DFT results

According to r²SCAN+rVV10, perovskite-phase CaTiO3 with Ba occupying 6 of the Ca sites and Hf occupying 6 of the Ti sites in 8 formula units (one quasi-random cell, stress-free, space group P1) (remark: not checked against measurements) has an effective coordination number of Ba of 11.0, a largest displacement of Ba from its ideal site of 0.14 Å, a mean bond length of Hf of 2.076 Å, a shortest bond of Hf of 2.023 Å, an effective coordination number of Hf of 6 and a largest displacement of Hf from its ideal site of 0.08 Å.

At the r²SCAN+rVV10 level, Ba-doped antipolar orthorhombic Pbca Hf0.25Zr0.75O2 with 6.25% Ba on the cation sites and 3.12% charge-compensating O vacancies on the O sites (stress-free, one quasi-random Zr23Hf7Ba2O62 cell) shows an effective coordination number of Ba of 7.2, a mean bond length of Ba of 2.636 Å, an effective coordination number of Zr of 6.5, a mean bond length of Zr of 2.140 Å, an effective coordination number of Hf of 6.7 and a mean bond length of Hf of 2.130 Å.

According to r²SCAN+rVV10, vacancy-compensated Ba-doped Pca2₁ Hf0.5Zr0.5O2, Ba on 3.12% of cation sites and vacancies on 1.56% of O sites (clamped to the polar phase's (111) plane at 0% biaxial strain, in its own lowest orientation, one quasi-random Zr16Hf15BaO63 cell) has an effective coordination number of Ba of 7.0, a mean bond length of Ba of 2.596 Å, an effective coordination number of Hf of 6.7, a mean bond length of Hf of 2.129 Å, an effective coordination number of Zr of 6.6 and a mean bond length of Zr of 2.143 Å.